Calculated properties

| crystal | system | theory | remark | intrinsic-atomic-orbital (IAO) charge of Hf (ground state) [e] |
|---|---|---|---|---|
| a-HfO2-coated WS2 monolayer | Hf atom (bonded to 5 O at 1.92 to 2.17 Å; 2.3 Å from the defect's centre; 6.7 Å into the amorphous HfO2 from the interface) at an O vacancy (charge 0; 5.2 Å into the amorphous HfO2 from the interface) in a stack | HSE06 on HSE06+D3(BJ) geometries | one small model of the interface | 1.40 |
| HfO2/Si(001) interface | Hf atom (bonded to 5 O at 2.02 to 2.18 Å; 2.1 Å from the defect's centre; 2.5 Å into the amorphous HfO2 from the interface) at an O vacancy (charge 0; 2.7 Å into the amorphous HfO2 from the interface) in a stack | HSE | one small model of the interface | 1.31 |
| a-HfO2 on a-SiO2 | Hf atom (bonded to 8 O at 2.03 to 2.80 Å; bonded to the added O; 2.1 Å into the amorphous HfO2 from the interface) at interstitial O (charge -2; 2.8 Å into the amorphous HfO2 from the interface) in a stack | HSE | one small model of the interface; includes a wider rearrangement of the stack; atoms move off their sites | 1.53 |
| HfO2 on GaN(0001) | Hf atom (bonded to 4 O at 2.07 to 2.12 Å and 3 N at 2.42 to 2.61 Å; 2.6 Å from the defect's centre; 0.8 Å into the amorphous HfO2 from the interface at the N face (000-1) of GaN) at an N dangling bond (backed by three Ga) (charge -1; 0.9 Å into the GaN from the interface at the N face (000-1) of GaN) in a stack | HSE | one small model of the interface | 1.59 |
| a-HfO2 on a-Al2O3 | Hf atom (bonded to 6 O at 1.99 to 2.23 Å; 4.7 Å from the defect's centre; 1.6 Å into the amorphous HfO2 from the interface) at an O vacancy with added H (charge +3; 1.2 Å into the amorphous HfO2 from the interface) in a stack | HSE | one small model of the interface; includes a wider rearrangement of the stack; atoms move off their sites; the passivant doesn't stay bonded at the defect | 1.56 |
| a-HfO2-coated MoS2 monolayer | Hf atom (bonded to 7 O at 2.06 to 2.27 Å; 3.0 Å from the defect's centre; 2.9 Å into the amorphous HfO2 from the interface) at interstitial H (charge +1; 5.4 Å into the amorphous HfO2 from the interface) in a stack | HSE06 on HSE06+D3(BJ) geometries | one small model of the interface | 1.52 |